DFT results

Compound  Symmetry  Functional  Mean atomic volume [Å3/atom]
tetragonal AuInSn2  P4/mmm  N12  24
RaP2O6  P-31m  SCAN+rVV10  12